HSE06 predicts that B on Al's site next to C on N's site in wurtzite AlN in P63mc (charge 0, spin 1/2, about C1 symmetry, nucleus: Al with 3 N at 1.87 to 1.88 Å and 1 C at 2.10 Å, 2.1 Å from the atom with the most spin) (remark: the isotropic part lacks core polarization) has a smallest-magnitude principal value of the ²⁷Al hyperfine tensor of 47.5 MHz, an intermediate-magnitude principal value of the ²⁷Al hyperfine tensor of 48.1 MHz and a ²⁷Al principal hyperfine constant Aii (largest in magnitude) of 99.9 MHz. PBEsol gives polar orthorhombic (Pca21) Hf₀.₅Zr₀.₅O₂ with Mg on 6.25% of the cation sites and W on 6.25% of the cation sites (stress-free, Hf₁₄Zr₁₄Mg₂W₂O₆₄ SQS supercell, one configuration) a mean strain-clamped static permittivity, electronic plus ionic of 25.1, a static dielectric constant for E ∥ a (long axis), clamped cell of 21.8, a static dielectric constant along b at fixed strain of 27.6 and a static relative permittivity εr along the polar c-axis at constant strain of 26.0. HSE06 on r2SCAN geometries predicts that mode I cleavage on (111) in cubic zinc telluride in F-43m (separated into stepped faces in a 8.65 Å by 8.65 Å, 60° simulation cell) (remark: not checked against measurements; may depend on the slab's thickness) has a relaxed W_sep (two-surface total, lowest-energy r2SCAN geometry found) of 0.828 J/m². B3LYP-D4/C-PCM with no outer waters predicts that the [Ce(C₂H₃O₂)₂(H₂O)₆]²⁺ complex in water (bicapped square antiprismatic, singlet, ligand bound by 4 carboxyl O; ligand, in any protonation state: acetate) has a highest ν_harm of 3828 cm⁻¹. HSE06 gives Ga_i point defect near the interface of a-Al₂O₃ on a-InGaZn₄O₇ (4.7 Å into the amorphous Al2O3 from interface 1, bonded to 5 O at charge +3, bonded to 1 Al + 2 O at charge +1) (remark: one site in one model; a metastable level; not converged with the cell's size; this method missed its lab check) a defect level (+2/+1) above EV of a-InGaZn₄O₇ of 2.14 eV, an E_CBM(a-InGaZn₄O₇) − ε(+2/+1) of 0.33 eV, a defect level (+2/+1) above EV of a-Al₂O₃ of 2.26 eV and an E_CBM(a-Al₂O₃) − ε(+2/+1) of 3.18 eV. HSE06 ΔSCF on r2SCAN geometries gives a Zn atom (with a share of the trapped electrons; neighbours O at 2.00, 2.00 and 2.09 Å; nearest metal Zn at 2.43 Å; 2.25 Å from the defect) at interstitial H (charge -1; as a hydroxyl; nearest metals Zn at 2.2 Å, Zn at 2.4 Å, Zn at 2.4 Å, Zn at 2.4 Å and Zn at 2.8 Å) in amorphous ternary oxide containing gallium and zinc in a mole ratio of 1 to 5 (remark: not checked against measurements; a learned potential made the glass; it may ionize in a larger cell; metals trap two of the electrons, and in HSE06 such forms are almost never as stable as charge +1; includes a lasting rearrangement of the glass; without the cell's charged background, about 0.2 eV higher per unit of positive charge) a ΔEB(Zn 2p) with respect to the pristine-film Zn average of -0.70 eV. HSE06 predicts that the complex formed by F on the O site and La on the Hf site (F_O–La_Hf) in orthorhombic hafnium(IV) oxide in Pca2₁ (charge +1, spin 1/2, on the O site with 3 Hf at a mean 2.10 Å, about C1 symmetry, nucleus: Hf with 7 O at 2.01 to 2.33 Å, 2.09 Å from the atom with the most spin) (remark: a lower, rearranged state exists; the electron may be partly the host's own) has a net unpaired spin inside the atomic Voronoi polyhedron of -0.011 electrons, a Ns↑ − Ns↓ in the atom's PAW sphere of -0.001 electrons, a p-orbital spin population in the atom's PAW sphere of -0.001 electrons and a d-orbital spin population in the atom's PAW sphere of -0.011 electrons. r2SCAN+rVV10 gives a single Au adatom on Ge(100)-(2×1), with one H on each dimer atom (remark: it has partly or wholly broken a bond of the surface) a shortest adatom–H bond length at the saddle point of the hop with the lowest activation energy of 1.60 angstrom, a transition-state height above the clean surface's topmost atom, for the lowest-barrier hop of 0.00 angstrom, a Bader charge at the saddle point of the lowest-barrier hop of -0.14 e and an abs(ms) of the adatom from Hirshfeld partitioning, saddle point of the lowest-barrier hop of 0.08 Bohr magnetons.